Computed values

Calculations on YScZr6Cu4 (space group I4mm) with PBEsol yield an incompressibility of 101 GPa.
With HSE06, we obtain for MgCu₂ (space group P6₃/mmc) a DOS near E_F (about ±0.4 eV) of 0.287 states/eV per atom.
Calculations on LaAu₂Zn₂ (space group I4/mmm) with PET-MAD-S 1.6 (machine-learned potential) yield a heat of formation of -0.61 eV per atom.
With r2SCAN, we obtain for Fe₃PtPdNi₁₁ (space group Pmm2) a DOS near E_F (about ±0.4 eV) of 0.787 states/eV per atom, a spin polarisation of the electronic states near the Fermi level of -65.02 % and a largest atomic spin magnetic moment of 3.267 μB.
Calculations on a (110) film of BaVS3 (about 11 Å thick) with vdW-DF-cx yield a work function φ of 3.52 eV.
Calculations on neutral interstitial neon (Neᵢ) in In₂STe₂ (space group Fdd2) (30-atom cell, from the pure elements) with r2SCAN+D3(BJ) (remark: doubtful: it includes the strain energy of another functional's geometry) yield an energy of formation of 0.00 eV.
With LDA, we obtain for a (001)-oriented slab of TaPt₂ (about 10 Å thick) a DOS near E_F (about ±0.2 eV) of 0.588 states/eV per atom.
With r2SCAN+D3(BJ)-ATM, we obtain for As substituting for Ge in TaW4Ge2Si8 (space group I4/mmm) (25% As) a DOS near E_F (about ±0.4 eV) of 0.176 states/eV per atom.
Calculations on a neutral bismuth monovacancy (V_Bi) in Ba₄BiSe₂ (space group I4₁/amd) (28-atom cell, from the pure elements) with PET-MAD-S 1.6 (machine-learned potential) yield an energy of formation of 3.25 eV.
Calculations on a neutral arsenic-on-aluminum antisite (As_Al) (site 2 of 2) in ordered AlAs₀.₂₅Sb₀.₇₅ (space group I4̄2m) (32-atom cell) with DD-r2SCANH yield a calculated max. energy gap near E_F of 0.628 eV and a calculated energy gap between occupied and unoccupied states of 0.628 eV.
With HSEsol, we obtain for the (010) surface of Cs2Zn2STe2 (space group C2/m) (11.0 Å film) (remark: doubtful: it includes the strain energy of another functional's geometry) an E_surf of 0.26 J m-2.
Calculations on a lithium-on-copper substitution (Li_Cu) (site 1 of 2) in AuCu₃ (space group I4/mmm) (1 in 24) with r2SCAN yield a substitution energy E_sub of -0.62 eV.
Calculations on a gallium-on-indium substitution (Ga_In) in Ba₃In₂P₄ (space group C2/c) (1 in 8) with PBEsol yield a calculated max. energy gap near E_F of 1.117 eV and a calculated energy gap between occupied and unoccupied states of 1.117 eV.
Calculations on a hafnium-on-scandium substitution (Hf_Sc) (next to 10 Cu and 8 Ni) in Sc₂Ni₅Cu₅ (space group Pmmm) (1 in 4) with HSE06 yield a DOS near E_F (about ±0.4 eV) of 0.437 states/eV per atom.
Calculations on an antimony-on-tin substitution (Sb_Sn) in La₉AlSn₂ (space group P4/mmm) (1 in 4) with r2SCAN+SOC yield a DOS near E_F (about ±0.4 eV) of 1.157 states/eV per atom.
Calculations on I substituting for Se (site 1 of 8) in a sheet of HfTa2TiSe8 (1 in 32) with r2SCAN yield a unit cell dimension a of 3.599 Å, a unit-cell parameter b of 12.50 Å, a thickness between the outermost atoms of 3.506 Å, an average distance from the impurity site to the 3 nearest atoms of 2.986 Å and a per-atom area change ΔA/A_0 of 0.829 %.
Calculations on a bromine-on-tellurium substitution (Br_Te) in zinc-blende BeTe (1 in 27) with vdW-DF-cx (remark: doubtful: it includes the strain energy of another functional's geometry) yield a substitution energy E_sub of 1.11 eV.
With mBEEF, we obtain for Y₄Sc₄CdIn₂₃ (space group I4/mmm) a DOS near E_F (about ±0.4 eV) of 0.414 states/eV per atom.
With r2SCAN+D3(BJ), we obtain for Hf₂ZrTaS₈ (space group C2/m) a DOS near E_F (about ±0.4 eV) of 0.307 states/eV per atom.
With r2SCAN+rVV10, we obtain for an osmium-on-ruthenium substitution (Os_Ru) in V₂Ru (space group I4/mmm) (1 in 9) a DOS near E_F (about ±0.4 eV) of 0.733 states/eV per atom.
With r2SCAN, we obtain for In2ZrTe3 (space group C2/m) a unit cell dimension a of 7.591 Å, a unit-cell parameter b of 13.03 Å, a cell parameter along the c axis of 8.122 Å, a ρ of 6.103 g cm⁻³, an average distance from each atom to its closest neighbor of 3.035 Å and a lattice angle β of the conventional cell of 107.6 degrees.
Calculations on Hg₃ZnSeTe₃ (space group Pmm2) with PBEsol yield an atomic volume of 31.4 Å^3/atom.
With PBEsol, we obtain for a (110)-oriented slab of Ti₃Sn (about 10 Å thick) a DOS near E_F (about ±0.2 eV) of 1.349 states/eV per atom.
Calculations on a silicon-on-indium substitution (Si_In) in Ti₃InN (space group C2/m) (1 in 6) with r2SCAN yield a substitution energy E_sub of -0.68 eV.
With r2SCAN, we obtain for a neutral Sn vacancy (5-fold site) in Sr2Mg4Sn3Bi (space group P-4m2) (30-atom cell) an average outward relaxation of the first-neighbor shell around the defect of -0.513 Å and a largest displacement of a host atom of 2.297 Å.
With B1WC, we obtain for Mn substituting for Ca in CaF2 (space group Fm-3m) (1 in 8) a calculated max. energy gap near E_F of 6.427 eV, a calculated energy gap between occupied and unoccupied states of 6.427 eV, a cell spin magnetic moment of 5 μB and a largest atomic spin magnetic moment of 4.657 μB. As measured, undoped CaF2 (Fm-3m) has a band gap of 12.0 eV (approximate value).
Calculations on the (100) Ca₂IrPdZn surface (space group Imm2) (4.2 Å film) with PBEsol yield an E_surf of 1.15 J m-2.
Calculations on the (001) surface of BaPtGa (space group P213) (10.2 Å film) with r2SCAN yield a DOS near E_F (about ±0.2 eV) of 0.453 states/eV per atom.
Calculations on ordered Al₀.₂₅In₀.₇₅Br₃ (space group C2) with PBEsol+D3 (remark: doubtful: it includes the strain energy of another functional's geometry) yield an enthalpy of mixing ΔH_mix from the C2/m end members InBr₃ and AlBr₃ of 3.418 meV atom⁻¹.
With r2SCAN, we obtain for the (110) ScZrNi₂ surface (space group Fm3̄m) (11.1 Å film) a work function φ of 3.59 eV.
With PBEsol, we obtain for a neutral barium monovacancy (V_Ba) (site 2 of 2) in BaPtZn (space group P6₃/mmc) (36-atom cell, from the pure elements) an energy of formation of 2.92 eV.
With r2SCAN, we obtain for a neutral O interstitial in CuGe2P3 (space group Imm2) (30-atom cell) a largest displacement of a host atom of 0.489 Å.